Simulation summary

compound; symmetry; functional; remark; result
Fe1 Rh1 Sc1; Imma; PBE; -; atomic volume 15.5 A^3/atom
CdIn2SnSb4; Cm; PBE; doubtful; DOS near EF (about ±0.2 eV) 0.044 states/eV per atom